Task: estimate the PET-OMAD-S (machine-learned potential) result for PtPdAuGa in P4mm (remark: without LO-TO splitting).
Answer: highest phonon wavenumber at q = 0 (without LO–TO splitting) 220 1/cm

Q: What does MACE-MPA-0 (machine-learned potential) give for CoFe₆ in R3̄m (remark: without LO-TO splitting)?
A: The highest phonon wavenumber at q = 0 (without LO–TO splitting) is 253 1/cm.

Q: What does MACE-MPA-0 (machine-learned potential) give for Ga₂Sr₃Se₆ in I4/mmm (remark: without LO-TO splitting)?
A: The highest phonon wavenumber at q = 0 (without LO–TO splitting) is 273 1/cm.

Q: What does DFT-PBEsol give for ordered Hg₀.₇₅Zn₀.₂₅S₀.₅Se₀.₅ in P3m1 (remark: without LO-TO splitting)?
A: The highest phonon wavenumber at q = 0 (without LO–TO splitting) is 274 1/cm.